Calculated properties

At the r2SCAN level, the (41-51) twin boundary in WC-type WC shows a minimum C-C distance of 1.46 Å, a shortest C–W interatomic distance of 2.07 Å and a minimum W-W distance of 2.62 Å.
At the r2SCAN level, the Σ99 (557)[1-10] symmetric tilt grain boundary in diamond-cubic C (remark: a lower structure may exist) shows a shortest C-C distance of 1.46 Å.